compound  space group  system  method  remark  result
KNaBiNbO6  Pmmm  -  PBEsol  -  lowest optical phonon at the zone centre (negative if imaginary) -206.8 cm⁻¹
Ru2CoPdSi8  R3m  -  PET-OMat-S (machine-learned potential)  -  lowest optical phonon at the zone centre (negative if imaginary) 58.91 cm⁻¹
LaYTa<sub>2</sub>O<sub>8</sub>  P2  -  MACE-MPA-0 (machine-learned potential)  -  lowest optical phonon at the zone centre (negative if imaginary) 86.78 cm⁻¹
Lu2AlAs3  P-6m2  -  PET-MAD-S 1.6 (machine-learned potential)  -  lowest optical phonon at the zone centre (negative if imaginary) 44.24 cm⁻¹
HfSSe  P2/m  -  rev-vdW-DF2  -  lowest optical phonon at the zone centre (negative if imaginary) 41.27 cm⁻¹
9R Li  R-3m  -  PBEsol  doubtful  lowest optical phonon at the zone centre (negative if imaginary) 91.26 cm⁻¹
Cd<sub>2</sub>SSe  P3m1  under an applied pressure of 1 GPa  PBEsol  -  lowest optical phonon at the zone centre (negative if imaginary) 36.23 cm⁻¹
WSeTe  -  ultrathin sheet  PBEsol  -  lowest optical phonon at the zone centre (negative if imaginary) 82.41 cm⁻¹
Y2ScAlO6  P-6m2  at 3 GPa  PBEsol  -  lowest optical phonon at the zone centre (negative if imaginary) 102.6 cm⁻¹; mean electronic relative permittivity 4.085; long-wavelength refractive index (mean over directions) 2.021; birefringence (extraordinary less ordinary index) -0.020
GeBi<sub>2</sub>Se<sub>2</sub>Te<sub>2</sub>  I-4m2  -  PET-OMat-S (machine-learned potential)  -  lowest optical phonon at the zone centre (negative if imaginary) -121.0 cm⁻¹
MgZnO<sub>2</sub>  P-4m2  -  PBE  -  lowest optical phonon at the zone centre (negative if imaginary) 181.3 cm⁻¹; mean electronic relative permittivity 3.770
2H delafossite CuGaO<sub>2</sub>  -  -  revPBE  -  lowest optical phonon at the zone centre (negative if imaginary) 45.44 cm⁻¹
Cd4TeS3  P-43m  +2.4% uniaxial strain along [111], other dimensions held  PBEsol  -  lowest optical phonon at the zone centre (negative if imaginary) 47.82 cm⁻¹
HfNb2WN4  Pmm2  -  PET-MAD-S 1.6 (machine-learned potential)  -  lowest optical phonon at the zone centre (negative if imaginary) 119.3 cm⁻¹
alpha-NiS  P6<sub>3</sub>/mmc  -  PBEsol  -  lowest optical phonon at the zone centre (negative if imaginary) 94.18 cm⁻¹
NiNaF<sub>3</sub>  Pm-3m  -  MACE-MPA-0 (machine-learned potential)  -  lowest optical phonon at the zone centre (negative if imaginary) -65.37 cm⁻¹
CdMgSn<sub>2</sub>O<sub>6</sub>  R3  -  PBE  -  lowest optical phonon at the zone centre (negative if imaginary) 109.6 cm⁻¹
GaAlP<sub>2</sub>  R3m  -  PBEsol  -  lowest optical phonon at the zone centre (negative if imaginary) 89.92 cm⁻¹
YScN<sub>2</sub>  P4/mmm  -  rSCAN  -  lowest optical phonon at the zone centre (negative if imaginary) -106.8 cm⁻¹
HgZnTe<sub>2</sub>  P3m1  using the CdZnTe<sub>2</sub> cell parameters  PBE  -  lowest optical phonon at the zone centre (negative if imaginary) 24.97 cm⁻¹
TiWO<sub>4</sub>  Pc  -  SevenNet-l3i5 (machine-learned potential)  -  lowest optical phonon at the zone centre (negative if imaginary) 104.7 cm⁻¹
KThCuS<sub>3</sub>  Cmcm  -  PBEsol  -  lowest optical phonon at the zone centre (negative if imaginary) 45.35 cm⁻¹
TiS  P-6m2  +2% uniaxial strain along [0001]  PET-OMAD-S (machine-learned potential)  -  lowest optical phonon at the zone centre (negative if imaginary) 344.8 cm⁻¹
Cd<sub>2</sub>SeTe  R3m  using the Hg<sub>2</sub>SeTe cell parameters  SevenNet-l3i5 (machine-learned potential)  -  lowest optical phonon at the zone centre (negative if imaginary) 31.15 cm⁻¹